rev-vdW-DF2 gives PtPdSi2 in No. 31 a D(E) averaged from about 0.4 eV below to about 0.4 eV above EF of 0.271 states/eV per atom.